Simulation summary

| compound | space group | system | functional | remark | result |
|---|---|---|---|---|---|
| bare monoclinic HfO2(-111) | - | ordered monolayer of the alcohol C18H38O (R-OH → RO* + H*, R = octadecyl, H* on a surface anion), 2.29 molecules per nm², 1 per cell | rev-vdW-DF2 | this kind of calculation missed its lab check; such changes were mostly too negative | ΔWF upon coating (vacuum-level offset, band bending not included) -0.62 eV |
| amorphous In-Zn-O with In:Zn = 1:2 | - | O atom (neighbours Zn at 2.03 Å (which has 5 O), In at 2.15 Å (6 O), Zn at 2.17 Å (5 O), In at 2.20 Å (5 O); 2.46 Å from the defect) at interstitial H (charge 0; as H on metal; nearest metals Zn at 2.2 Å, In at 2.5 Å, In at 2.6 Å, In at 2.9 Å and Zn at 3.0 Å) | LAK on r2SCAN geometries | a learned potential made the glass; the structure isn't a minimum in HSE06; this form is never the stable one in HSE06 | ¹⁷O isotropic hfcc -18.7 MHz; principal ¹⁷O hyperfine coupling constant of smallest magnitude -4.6 MHz; intermediate-magnitude ¹⁷O A-tensor principal component -4.8 MHz; principal value of A(¹⁷O) with the largest magnitude -46.7 MHz |
| amorphous indium gallium zinc oxide with an atomic ratio of In:Ga:Zn = 2:3:1 | - | Zn atom (bonded to 4 O; 3.92 Å from the defect) at an O vacancy holding one H (charge -1; as H on metal; the missing O was bonded to 1 In, 2 Ga and 1 Zn; nearest metals Zn at 1.5 Å, Ga at 1.8 Å, Ga at 2.1 Å, Zn at 2.6 Å and In at 3.6 Å) | DFT-r2SCAN | not checked against measurements; a learned potential made the glass; metals trap two of the electrons, and in HSE06 such forms are almost never as stable as charge +1; without the cell's charged background, about 0.2 eV higher per unit of positive charge; with the core hole its sign may differ | Zn 1s binding energy shift without final-state effects, relative to the Zn average in the defect-free film -0.06 eV; initial-state Zn 1s core-level binding energy shift relative to the same atom in the defect-free structure -0.23 eV |
| step from cyclo[CH(O)CHCHCHCH]* and O* (initial state) to cyclo[CCHCH(O)CHCH]* and OH* (final state) on the Mo(321) facet | - | - | rev-vdW-DF2 | not checked against measurements | reaction energy with each species adsorbed separately 0.63 eV |
| HfZrO4 | P-1 | Au on Hf's site, an ordered alloy | DFT-HSE06 | - | highest stable defect charge state 1 e; lowest thermodynamically stable charge state -3 e |
| sinoite (Si2N2O) | - | V_O center, net spin 0 μB at charge +2 and 1 μB at charge +1 | DD-r2SCAN | one charge is never the lowest (negative U) | (+2/+1) CTL above the VBM 2.55 eV; (+2/+1) CTL below the CBM 5.50 eV |
| the gas-phase dissociation SiF2(OEt)⁻ → SiF(OEt)⁻ + F | - | - | ωB97M-V//ωB97X-D3(BJ) | not checked against measurements | dissociation energy D_0 6.59 eV |
| gaseous In(SiH3) | - | name: (silyl)indium | binary-encounter-Bethe (BEB) theory on Hartree-Fock orbitals with an ωB97M-V threshold | not checked against measurements | total electron-impact ionization cross section at 50 eV 9.57 Å²; total electron-impact ionization cross section at 70 eV 9.49 Å²; total electron-impact ionization cross section at 100 eV 8.79 Å²; total electron-impact ionization cross section at 200 eV 6.66 Å²; total electron-impact ionization cross section at 500 eV 3.87 Å²; total electron-impact ionization cross section at 1000 eV 2.36 Å² |
| a Se vacancy with added N near the interface of amorphous HfO2 on monolayer WSe2 | - | 1.6 Å into the monolayer WSe2 from interface 1 | r2SCAN+rVV10 | one site in one model; shallow levels aren't counted | thermodynamically stable charge state for a Fermi energy at the VBM of single-layer WSe2 0.00 e; equilibrium charge state (EF at the 1L-WSe2 CBM) -1 e |
| orthorhombic IrSi | Pnma, No. 62 | suspended 0.44 nm diameter [100]-oriented nanowire, 6 atoms per repeat, as Ir3Si3, 300 K, current along the wire | PBEsol on rescaled r2SCAN geometries | not checked against measurements; partly reconstructed from the ideal cut; very sensitive to the Fermi level | ballistic conductance at -0.2 eV relative to the Fermi level 0.707 G₀; ballistic conductance at -0.1 eV relative to the Fermi level 0.959 G₀; ballistic conductance at +0.1 eV relative to the Fermi level 0.626 G₀; ballistic conductance at +0.2 eV relative to the Fermi level 0.931 G₀ |
| a-GeS2 | - | reaction Ge-S + HF → Ge-F + H-S of one molecule with one Ge-S bond, at one 2.27 Å bond picked as typical, with the attacked Ge bonded to 4 S, and the leaving S to 2 Ge at an angle of 82° to the bond, at the transition state | r2SCAN+rVV10 | a learned potential made the glass | wavenumber of the imaginary mode with the remaining glass immobilised 27 cm^-1; distance between the attacked Ge and the leaving S 4.00 Å; Ge–F distance (attacked atom to the molecule's F) 3.28 Å; distance between the attacking molecule's fluorine and the transferring hydrogen 1.00 Å; leaving S–transferred H separation 1.87 Å |
| gaseous GaMe2(NCO) | - | name: (isocyanato)dimethylgallium | ωB97X-D3(BJ) | - | Hirshfeld charge on Ga 0.61 e; Hirshfeld fragment charge per coordinated methyl group -0.13 e; Hirshfeld charge on the isocyanato ligand -0.35 e |
| process NbOCl(g) + e⁻ → NbCl(g) + O⁺(g) + 2e⁻ | - | - | CCSD(T)//ωB97X-D3(BJ) | not checked against measurements; a large triples correction | thermodynamic energy threshold E_thr at 0 K 21.17 eV |
| bare Ru(0001) surface | - | reaction Hf(MeCp)2Me(OMe) → C14H19HfO* + H* (by C-H scission; Hf(MeCp)2Me(OMe) = methoxo(methyl)bis(methylcyclopentadienyl)hafnium) at a full inhibitor layer of (dimethylamino)trimethylsilane (bound by SiMe3(NMe2) → SiC5H14N* + ½ H2; 1.9 per nm²), less one molecule per cell,, 1.57 nm² cell, gas at 10 Pa | transition-state theory on rev-vdW-DF2//r2SCAN+rVV10 | not checked against measurements; an unconfirmed saddle; other bonds change too; the inhibitors move aside, over an unknown barrier; with estimated vibrations | log10 of the net rate per site in s⁻¹ at 150 °C, for this reaction in the absence of competing ones 4.1; log10 of the net rate per site in s⁻¹ at 250 °C, for this reaction in the absence of competing ones 4.1; log10 of the net rate per site in s⁻¹ at 350 °C, for this reaction in the absence of competing ones 4.0 |
| cubic ordered InAs0.25P0.75 | P-43m, No. 215 | Al_i center, an ordered alloy, in the growth that favours it most, with chemical potentials relative to the elements of -0.76 eV for Al | r2SCAN+rVV10 with HSE06 band edges + a hydrogenic model with r2SCAN's band mass | a lower state may be missing; not checked against measurements | defect formation energy of the 0 charge state for EF at the valence band edge 3.47 eV |
| α-quartz SiO2 | P3_221, No. 154 | As_i center | r2SCAN with HSE06 band edges | a lower state may be missing; a further charge may be stable | highest stable defect charge state 3 e; lowest thermodynamically stable charge state -3 e |